compound  system  method  remark  result
F⁻-induced Si–N bond scission in the SiCN model cluster Si(OH)3-NHCH3 in water  associative alternative to the lowest reaction path identified, at 1 M etchant with 3 more explicit waters  PBE0-D3(BJ)/SMD//B3LYP-D4  this method missed its lab check; ωB97M-V's Si-N barriers are far below those from measured etch rates  Δ‡G at 25 °C (greatest increase from the reactants or any preceding local minimum) 56.9 kJ mol⁻¹
aq. HO2⁻ oxidation of SiF3-Si(SiH3)3 (Si-Si bond, Si cluster model)  3 extra explicit H2O, [etchant] = 1 M, multistep oxidation pathway  PBE0-D3(BJ)/SMD//B3LYP-D4  this method missed its lab check  Δ‡G at 25 °C (greatest increase from the reactants or any preceding local minimum) 25.9 kJ mol⁻¹; log10(k_Eyring/s⁻¹) per bond at 25 °C with 1 mol/L etchant 8.3
the aqueous cleavage of the Si-O bond of Si(OH)-O at a bridgehead of the cage Si(OSiH2O)3SiH (a cluster model of SiO2) by HF with H3O⁺  3 further explicit waters, etchant at 1 mol/L, its parts already together, an alternative to the lowest path found, associative path  PBE0-D3(BJ)/SMD//B3LYP-D4  this method missed its lab check  Δ‡G at 25 °C (greatest increase from the reactants or any preceding local minimum) 82.9 kJ mol⁻¹
aqueous-phase acidic hydrolysis of the silicon–nitrogen bond by H3O⁺ in silicon nitride modeled as the Si(NH2)F2-NH2 cluster  explicit solvation by 3 further H2O, 1 mol/L etchant, second pathway other than the lowest identified, proceeding associatively  ωB97M-V/SMD//B3LYP-D4  this method missed its lab check; ωB97M-V's Si-N barriers are far below those from measured etch rates  Δ‡G at 25 °C (greatest increase from the reactants or any preceding local minimum) 70.8 kJ mol⁻¹
[PH(O)2-F]⁻ + OH⁻ reaction (P–F bond cleavage, aqueous)  adduct-free direct pathway, 1 M etchant, 3 added explicit waters  ωB97M-V/C-PCM//B3LYP-D4  this method missed its lab check; continuum solvation is poor at so high a charge  Δ‡G at 25 °C (greatest increase from the reactants or any preceding local minimum) 87.4 kJ mol⁻¹; log10(k_Eyring/s⁻¹) per bond at 25 °C with 1 mol/L etchant -2.5
the aqueous cleavage of the W-O bond of WO2(OH)-OWO2OH (a cluster model of WO3) by HO2⁻ (keeping its O-O bond)  3 further explicit waters, etchant at 1 mol/L, a path on which the metal first binds the new group  PBE0-D3(BJ)/SMD//B3LYP-D4  this method missed its lab check; rough, as its top isn't a saddle; the metal has fewer neighbors than in many solids, so may react far more easily than its film; the metal may hold too few waters; ωB97M-V's barriers on metals are below measured ones; forms with a further bridge, which can be much lower, were left out  Δ‡G at 25 °C (greatest increase from the reactants or any preceding local minimum) 38.7 kJ mol⁻¹; log10(k_Eyring/s⁻¹) per bond at 25 °C with 1 mol/L etchant 6.0
the aqueous cleavage of the Si-Si bond of SiF-Si under the dimer of a nine-atom cage cut from Si(100) and capped with H (a cluster model of silicon) by F⁻  3 further explicit waters, etchant at 1 mol/L, associative path  ωB97M-V/C-PCM//B3LYP-D4  this method missed its lab check; rough, as its top isn't a saddle  Δ‡G at 25 °C (greatest increase from the reactants or any preceding local minimum) 57.8 kJ mol⁻¹; log10(k_Eyring/s⁻¹) per bond at 25 °C with 1 mol/L etchant 2.7
Si–O bond scission in Si(CH3)3–OSiH3 (low-k SiCOH cluster model) by H3PO4 together with H3O⁺ in water  reactants plus 3 explicit H2O, preformed etchant complex conc. 1 M, direct non-adduct route  LC-ωPBE-D3(BJ)/SMD//B3LYP-D4  this method missed its lab check  Δ‡G at 25 °C (greatest increase from the reactants or any preceding local minimum) 85.1 kJ mol⁻¹; lg(k/s⁻¹) per bond from Eyring theory at 25 °C and c(preassociated etchant) = 1 mol/L -2.1
wet chemical oxidation of the Si-Ge bond in SiGe (cluster model SiH(OH)2-GeH3) by aqueous H2O2  3 extra explicit H2O, [etchant] = 1 M, multistep oxidation pathway  PBE0-D3(BJ)/SMD//B3LYP-D4  this method missed its lab check; ωB97M-V's barriers for Ge and SiGe are far above those from measured etch rates  Δ‡G at 25 °C (greatest increase from the reactants or any preceding local minimum) 75.8 kJ mol⁻¹; log10(k_Eyring/s⁻¹) per bond at 25 °C with 1 mol/L etchant -0.5
aqueous cleavage of the Sn-O bond of Sn(OH)3-OSn(OH)2CH3 (a cluster model of a tin-oxo resist) by H2O2 (keeping its O-O bond)  with 3 extra explicit water molecules and 1 M etchant, route where the new group first attaches to the metal  ωB97M-V/C-PCM//B3LYP-D4  this method missed its lab check; rough, as its top isn't a saddle; the metal has fewer neighbors than in many solids, so may react far more easily than its film; the metal may hold too few waters; ωB97M-V's barriers on metals are below measured ones; forms with a further bridge, which can be much lower, were left out  Δ‡G at 25 °C (greatest increase from the reactants or any preceding local minimum) 69.2 kJ mol⁻¹; log10(k_Eyring/s⁻¹) per bond at 25 °C with 1 mol/L etchant 0.7
the aqueous cleavage of the Si-H bond of Si(NH2)3-H (a cluster model of hydrogen-rich nitride or polysilazane) by water  3 further explicit waters, in pure water, an alternative to the lowest path found, associative path  r²SCAN-D4/SMD//B3LYP-D4  this method missed its lab check  Δ‡G at 25 °C (greatest increase from the reactants or any preceding local minimum) 89.5 kJ mol⁻¹
the aqueous cleavage of the Ge-O bond of Ge(OH)3-OSiH3 (a cluster model of SiGe's oxide) by OH⁻  3 further explicit waters, etchant at 1 mol/L, an alternative to the lowest path found, associative path  r²SCAN-D4/SMD//B3LYP-D4  this method missed its lab check  Δ‡G at 25 °C (greatest increase from the reactants or any preceding local minimum) 29.8 kJ mol⁻¹
the aqueous cleavage of the Ge-S bond of GeH2(OH)-SGeH3 (a cluster model of GeS2) by water  3 further explicit waters, in pure water, associative path  ωB97M-V/C-PCM//B3LYP-D4  this method missed its lab check; rough, as its top isn't a saddle  Δ‡G at 25 °C (greatest increase from the reactants or any preceding local minimum) 98.8 kJ mol⁻¹; log10 of the reaction rate per bond in 1/s from the Eyring equation for pure water at 25 °C -4.5
the aqueous cleavage of the Si-Br bond of SiH(SiH3)2-Br (a cluster model of silicon after a halogen's etch) by HF2⁻  3 further explicit waters, etchant at 1 mol/L, associative path  PBE0-D3(BJ)/SMD//B3LYP-D4  this method missed its lab check  Δ‡G at 25 °C (greatest increase from the reactants or any preceding local minimum) 65.4 kJ mol⁻¹; log10(k_Eyring/s⁻¹) per bond at 25 °C with 1 mol/L etchant 1.3
F⁻-induced Si–Ge bond scission in the SiGe model cluster SiH2(GeH3)-GeH3 in water  microsolvated by 3 extra waters, 1 mol/L etchant, associative route  ωB97M-V/SMD//B3LYP-D4  this method missed its lab check; ωB97M-V's barriers for Ge and SiGe are far above those from measured etch rates  Δ‡G at 25 °C (greatest increase from the reactants or any preceding local minimum) 77.5 kJ mol⁻¹; log10(k_Eyring/s⁻¹) per bond at 25 °C with 1 mol/L etchant -0.8; decimal logarithm of the second-order Eyring rate coefficient per bond in dm³ mol⁻¹ s⁻¹ at 25 °C and infinite dilution -0.8
aqueous cleavage of the Si-Ge bond of Si(OSiH3)3-GeH3 (a cluster model of SiGe under its native oxide) by F⁻  microsolvated by 3 extra waters, 1 mol/L etchant, associative route  PBE0-D3(BJ)/SMD//B3LYP-D4  this method missed its lab check; rough, as its top isn't a saddle; ωB97M-V's barriers for Ge and SiGe are far above those from measured etch rates  Δ‡G at 25 °C (greatest increase from the reactants or any preceding local minimum) 53.3 kJ mol⁻¹; log10(k_Eyring/s⁻¹) per bond at 25 °C with 1 mol/L etchant 3.5